{"compound": "N on O's site in amorphous InGaZnO4 (cooled at 3 K/ps)", "system": "at an O site originally bonded to Ga at 1.87 Å, Zn at 2.06 Å, In at 2.12 Å", "method": "HISS", "remark": "a learned potential made the glass; not checked against measurements, and a related check on crystals missed; a single hole may be bound too weakly; one site in one model", "transition level below conduction band (+1/0) [eV]": 1.51, "transition level below conduction band (0/-1) [eV]": 1.50, "transition level above valence band (+1/0) [eV]": 1.89, "transition level above valence band (0/-1) [eV]": 1.89}